HSE06 predicts that Mo3Ni [Pm-3n, No. 223] has a bulk modulus of 276 GPa. PET-OMat-S (machine-learned potential) predicts that SnGe4C [I-4m2, No. 119] (remark: doubtful: the cell is unstable against strain in DFT) has a bulk modulus of 67 GPa. PBEsol gives YGa2AlN4 [Pm] a bulk modulus of 160 GPa. r2SCAN predicts that CmPd2 [Fd-3m, No. 227] (remark: not the ground state) has a bulk modulus of 128 GPa. PET-OMAD-S+D3(BJ) (machine-learned potential) predicts that In3AlAsSb3 [Cm, No. 8] has a bulk modulus of 51 GPa. PET-OMat-S (machine-learned potential) predicts that Cu3AsSe4 [P-43m] has a bulk modulus of 64 GPa. PET-OMat-S (machine-learned potential) predicts that Mo2BSn [P63/mmc, No. 194] has a bulk modulus of 155 GPa. PBEsol gives Pd4AuCu [P4/mmm, No. 123] a bulk modulus of 194 GPa. PBEsol predicts that Zr2Zn2Al3In [Fmmm, No. 69] has a bulk modulus of 109 GPa. MACE-MPA-0 (machine-learned potential) gives LiBaScSb2 [I-4m2, No. 119] a bulk modulus of 27 GPa. PBEsol predicts that Sr2Ca2Ru4Si3Ge [I4mm] has a bulk modulus of 56 GPa. PET-OMat-S (machine-learned potential) predicts that ZrTi2TaGe2 [P4mm] has a bulk modulus of 141 GPa. HSE06 gives Ba3Lu2O7 [I4/mmm, No. 139] a bulk modulus of 98 GPa. PET-OMat-S (machine-learned potential) predicts that Y2Co2RhPb [C2/m, No. 12] has a bulk modulus of 107 GPa. PET-OMat-S (machine-learned potential) predicts that SrYIr4 [F-43m] has a bulk modulus of 168 GPa. PBEsol predicts that LaInZnSn [Pmmm] has a bulk modulus of 61 GPa. MACE-MPA-0+D3(BJ) (machine-learned potential) predicts that In5SnBiSb2Te [P1] has a bulk modulus of 41 GPa. PET-OMat-S (machine-learned potential) predicts that MgYZn2In [I-4m2] has a bulk modulus of 59 GPa. PET-OMAD-S (machine-learned potential) predicts that Mo6AlGe [Pm-3, No. 200] has a bulk modulus of 231 GPa. PBEsol predicts that TaCu2Al3 [P4/mmm, No. 123] has a bulk modulus of 144 GPa. r2SCAN gives GeSi2C2Sn [I-4m2, No. 119] a bulk modulus of 130 GPa. PET-OMat-S (machine-learned potential) gives ZrV2GaN [Cmcm, No. 63] a bulk modulus of 152 GPa. PET-OMat-S (machine-learned potential) predicts that YPd5Te [P4/mmm, No. 123] has a bulk modulus of 114 GPa. MACE-MPA-0 (machine-learned potential) gives Hg5S3SeTe [R3m, No. 160] a bulk modulus of 41 GPa. PET-MAD-S 1.6 (machine-learned potential) predicts that Ba2Zn2Al [Immm] has a bulk modulus of 27 GPa. PET-OMat-S (machine-learned potential) gives MoNi2Al [P4/mmm, No. 123] a bulk modulus of 188 GPa. MACE-MPA-0 (machine-learned potential) gives Cu2SnS3 [Cmc21, No. 36] a bulk modulus of 62 GPa. PET-OMat-S (machine-learned potential) predicts that TaTiWMo [P4mm, No. 99] has a bulk modulus of 195 GPa. PBEsol gives Ca2AuZn3 [R-3m, No. 166] a bulk modulus of 66 GPa. PBEsol predicts that Zr4SnPN2 [P-6m2, No. 187] has a bulk modulus of 170 GPa. PBEsol predicts that LiMgHgAs [F-43m, No. 216] has a bulk modulus of 54 GPa. PBEsol gives Cd3HgZn2TeSe5 [Cm, No. 8] a bulk modulus of 53 GPa.